Simulation summary

binary-encounter-Bethe (BEB) theory on G0W0 levels//ωB97X-D3(BJ) run on gaseous SnCl3(OAc), name: (acetato)trichlorotin (remark: this method missed its lab check) finished: peak total electron-impact ionization cross section = 20.5 Å²
binary-encounter-Bethe (BEB) theory on G0W0 levels//ωB97X-D3(BJ) run on gaseous SnCl4(NHMe2), name: tetrachloro(dimethylamine)tin (remark: this method missed its lab check) finished: peak total electron-impact ionization cross section = 25.7 Å²
binary-encounter-Bethe (BEB) theory on G0W0 levels//ωB97X-D3(BJ) run on gaseous IrCl2Br, name: bromodichloroiridium (remark: not checked against measurements) finished: peak total electron-impact ionization cross section = 17.2 Å², electron energy at the peak of the ionization cross section = 68 eV
binary-encounter-Bethe (BEB) theory on G0W0 levels//ωB97X-D3(BJ) run on gaseous Ti(OH)4, name: tetrahydroxotitanium (remark: not checked against measurements) finished: peak total electron-impact ionization cross section = 11.9 Å², electron energy at the peak of the ionization cross section = 92 eV
binary-encounter-Bethe (BEB) theory on G0W0 levels//ωB97X-D3(BJ) run on gaseous BH(OEt), name: ethoxohydridoboron (remark: this method missed its lab check) finished: peak total electron-impact ionization cross section = 9.67 Å²
binary-encounter-Bethe (BEB) theory on G0W0 levels//ωB97X-D3(BJ) run on gaseous ReO2Br, name: bromodioxorhenium (remark: not checked against measurements) finished: peak total electron-impact ionization cross section = 11.5 Å², electron energy at the peak of the ionization cross section = 80 eV
binary-encounter-Bethe (BEB) theory on Hartree-Fock orbitals with an ωB97M-V threshold run on gaseous SnH2(PH3), name: dihydrido(phosphine)tin (remark: this method missed its lab check) finished: peak total electron-impact ionization cross section = 10.5 Å²
binary-encounter-Bethe (BEB) theory on Hartree-Fock orbitals with an ωB97M-V threshold run on gaseous SiF2(OH), name: difluoro(hydroxo)silicon (remark: this method missed its lab check) finished: peak total electron-impact ionization cross section = 5.85 Å²
binary-encounter-Bethe (BEB) theory on G0W0 levels//ωB97X-D3(BJ) run on gaseous NF, name: nitrogen monofluoride (remark: this method missed its lab check) finished: peak total electron-impact ionization cross section = 2.82 Å²
binary-encounter-Bethe (BEB) theory on G0W0 levels//ωB97X-D3(BJ) run on gaseous Pt(O2CH)2, name: bis(formato)platinum (remark: not checked against measurements) finished: peak total electron-impact ionization cross section = 16.8 Å², electron energy at the peak of the ionization cross section = 88 eV
binary-encounter-Bethe (BEB) theory on Hartree-Fock orbitals with an ωB97M-V threshold run on gaseous Zr(NMe2)3(O2CH), name: tris(dimethylamido)(formato)zirconium (remark: not checked against measurements) finished: peak total electron-impact ionization cross section = 31.4 Å², electron energy at the peak of the ionization cross section = 80 eV
binary-encounter-Bethe (BEB) theory on G0W0 levels//ωB97X-D3(BJ) run on gaseous OsOF4, name: tetrafluorooxoosmium (remark: not checked against measurements) finished: peak total electron-impact ionization cross section = 10.6 Å², electron energy at the peak of the ionization cross section = 112 eV
binary-encounter-Bethe (BEB) theory on G0W0 levels//ωB97X-D3(BJ) run on gaseous Ir(C5Me5)(CO), name: carbonyl(pentamethylcyclopentadienyl)iridium (remark: not checked against measurements; a ground state's spin is unsure) finished: peak total electron-impact ionization cross section = 37.6 Å², electron energy at the peak of the ionization cross section = 72 eV
binary-encounter-Bethe (BEB) theory on Hartree-Fock orbitals with an ωB97M-V threshold run on gaseous BH3(py), name: trihydrido(pyridine)boron (remark: this method missed its lab check) finished: peak total electron-impact ionization cross section = 14.6 Å²
binary-encounter-Bethe (BEB) theory on Hartree-Fock orbitals with an ωB97M-V threshold run on gaseous SnCl2(NCMe), name: (acetonitrile)dichlorotin (remark: this method missed its lab check) finished: peak total electron-impact ionization cross section = 15.9 Å²
binary-encounter-Bethe (BEB) theory on G0W0 levels//ωB97X-D3(BJ) run on gaseous CH2NMe2, name: dimethylaminomethyl radical (remark: this method missed its lab check) finished: peak total electron-impact ionization cross section = 11.5 Å²
binary-encounter-Bethe (BEB) theory on Hartree-Fock orbitals with an ωB97M-V threshold run on gaseous AlH2(NCO), name: dihydrido(isocyanato)aluminium (remark: this method missed its lab check) finished: peak total electron-impact ionization cross section = 7.54 Å²
binary-encounter-Bethe (BEB) theory on G0W0 levels//ωB97X-D3(BJ) run on gaseous BCl2(NMe3), name: dichloro(trimethylamine)boron (remark: this method missed its lab check) finished: peak total electron-impact ionization cross section = 20.7 Å²
binary-encounter-Bethe (BEB) theory on G0W0 levels//ωB97X-D3(BJ) run on gaseous TiH2F, name: fluorodihydridotitanium (remark: not checked against measurements; an electronic state is unsure) finished: peak total electron-impact ionization cross section = 5.88 Å², electron energy at the peak of the ionization cross section = 85 eV
binary-encounter-Bethe (BEB) theory on Hartree-Fock orbitals with an ωB97M-V threshold run on gaseous GeMeI3, name: triiodo(methyl)germane (remark: this method missed its lab check) finished: peak total electron-impact ionization cross section = 21.2 Å²
binary-encounter-Bethe (BEB) theory on Hartree-Fock orbitals with an ωB97M-V threshold run on gaseous NHBr2, name: dibromoamine (remark: this method missed its lab check) finished: peak total electron-impact ionization cross section = 9.89 Å²
binary-encounter-Bethe (BEB) theory on G0W0 levels//ωB97X-D3(BJ) run on gaseous CCl3O, name: trichloromethoxy radical (remark: this method missed its lab check) finished: peak total electron-impact ionization cross section = 12.8 Å²
binary-encounter-Bethe (BEB) theory on Hartree-Fock orbitals with an ωB97M-V threshold run on gaseous GeHEt3, name: triethylgermane (remark: this method missed its lab check) finished: peak total electron-impact ionization cross section = 20.7 Å²
binary-encounter-Bethe (BEB) theory on Hartree-Fock orbitals with an ωB97M-V threshold run on gaseous InMe2(acac), name: (acetylacetonato)dimethylindium (remark: this method missed its lab check) finished: peak total electron-impact ionization cross section = 23.4 Å²
binary-encounter-Bethe (BEB) theory on G0W0 levels//ωB97X-D3(BJ) run on gaseous NbF5(CO), name: carbonylpentafluoroniobium (remark: not checked against measurements) finished: peak total electron-impact ionization cross section = 12.3 Å², electron energy at the peak of the ionization cross section = 114 eV
binary-encounter-Bethe (BEB) theory on G0W0 levels//ωB97X-D3(BJ) run on gaseous Fe(CO)4(NCMe), name: (acetonitrile)tetracarbonyliron (remark: not checked against measurements) finished: peak total electron-impact ionization cross section = 23.2 Å², electron energy at the peak of the ionization cross section = 92 eV
binary-encounter-Bethe (BEB) theory on Hartree-Fock orbitals with an ωB97M-V threshold run on gaseous InH3(AsH3), name: (arsine)trihydridoindium (remark: this method missed its lab check) finished: peak total electron-impact ionization cross section = 10.5 Å²
binary-encounter-Bethe (BEB) theory on Hartree-Fock orbitals with an ωB97M-V threshold run on gaseous SnF(hmds), name: (bis(trimethylsilyl)amido)fluorotin (remark: this method missed its lab check) finished: peak total electron-impact ionization cross section = 29.3 Å²
binary-encounter-Bethe (BEB) theory on Hartree-Fock orbitals with an ωB97M-V threshold run on gaseous BiOCl, name: chlorooxobismuth (remark: this method missed its lab check) finished: peak total electron-impact ionization cross section = 8.91 Å²
binary-encounter-Bethe (BEB) theory on G0W0 levels//ωB97X-D3(BJ) run on gaseous TaS, name: tantalum monosulfide (remark: not checked against measurements; a ground state's spin is unsure) finished: peak total electron-impact ionization cross section = 10.9 Å², electron energy at the peak of the ionization cross section = 52 eV
binary-encounter-Bethe (BEB) theory on G0W0 levels//ωB97X-D3(BJ) run on gaseous YH3, name: yttrium trihydride (remark: not checked against measurements) finished: peak total electron-impact ionization cross section = 7.14 Å², electron energy at the peak of the ionization cross section = 54 eV
binary-encounter-Bethe (BEB) theory on G0W0 levels//ωB97X-D3(BJ) run on gaseous La(CF3)2, name: bis(trifluoromethyl)lanthanum (remark: not checked against measurements) finished: peak total electron-impact ionization cross section = 16.3 Å², electron energy at the peak of the ionization cross section = 96 eV